| formula | space group | method | result |
|---|---|---|---|
| RbHg2AsBr2 | P-4m2 | r²SCAN | m_h* along the lightest direction 0.28 m0; valence-band DOS effective mass 3.21 m0; splitting between the top two valence bands at the VBM 0.90 eV; smallest separation ΔE_min to the next band for near-edge hole states 0.54 eV; magnitude of the exchange splitting of the valence band edge 0.00 eV |
| SnAlGaO5 | C2/m, No. 12 | a calculation of effective masses (r²SCAN on HSE06's structure, without spin-orbit coupling) | m_h* along the lightest direction 5.71 m0; m_h* along the heaviest direction 10.14 m0; splitting between the top two valence bands at the VBM 0.30 eV; closest approach in energy of the next band to the lowest conduction band in the vicinity of the CBM 1.67 eV; smallest separation ΔE_min to the next band for near-edge hole states 0.09 eV |